## Cu3Au-type Ni3Pt
MVS results
reflectance at 589 nm: 69.06 %
optical constant n at 589 nm: 2.503
extinction coefficient k at 589 nm: 4.482
optical constant n at 193 nm: 1.263
extinction coefficient k at 193 nm: 1.637

## Ca2ZrTiO6 (calcium zirconium titanium oxide) (P4/mmm)
G0W0+BSE results
reflectance at 589 nm: 14.27 %
optical constant n at 589 nm: 2.214